DFT results

r2SCAN+U predicts that Nb1 O8 V3 [C2, monoclinic] has a volume of 10.5 Å³/atom.
DFT (r2SCAN) gives Cr2 Ir3 Ti1 [Cmcm, orthorhombic] a volume of 14.1 Å³/atom.
DFT (r2SCAN) gives Al3 Mn5 V8 [R3m, rhombohedral] a volume of 13.8 Å³/atom.
DFT (r2SCAN) predicts that Cu8Bi [P21/c] has a volume of 14.1 Å³/atom.
r2SCAN+rVV10 predicts that Co1 Mo1 Ni1 S4 [I-42d, tetragonal] has a volume of 15.4 Å³/atom.
DFT (r2SCAN) gives Al1 N1 Zn1 [Cmc21, orthorhombic] a volume of 12.1 Å³/atom.
r2SCAN+U predicts that Ge1 La2 O6 Sr1 [Cmcm, orthorhombic] (non-spin-polarized) has a volume of 15.9 Å³/atom.
r2SCAN+rVV10 predicts that C4 Sr3 Te1 [C2/m, monoclinic] has a volume of 23.3 Å³/atom.
DFT (r2SCAN) gives Fe4Co3Al14 [P4/mnc] a volume of 13.7 Å³/atom.
r2SCAN+U+rVV10 predicts that O6 Ti1 W2 [P42/mnm, tetragonal] has a volume of 11.2 Å³/atom.
DFT (r2SCAN) predicts that SmTc2Si2 [I4/mmm] has a volume of 17.5 Å³/atom.
r2SCAN+rVV10 gives Bi2IrO5 [Immm] a volume of 13.5 Å³/atom.
DFT (r2SCAN) predicts that Al1 Nb1 O6 Pt1 [Pna21, orthorhombic] has a volume of 11.5 Å³/atom.
DFT (r2SCAN) gives Rb3Cu2Br3Cl6 [R-3c] a volume of 28.3 Å³/atom.
DFT (r2SCAN) gives Ba5 Ni1 O2 [P-1, triclinic] a volume of 45.4 Å³/atom.
r2SCAN+rVV10 gives As1 Hg1 Na1 [Pnma, orthorhombic] a volume of 22.7 Å³/atom.